DFT results

Crystal & Symmetry & Functional & Shortest O nearest-neighbour distance [angstrom] & Maximum distance from O to its first-shell neighbors [angstrom] \\
\hline
monoclinic CdZn5O6 & No. 8 & DFT-PBEsol & 1.948 & 2.174 \\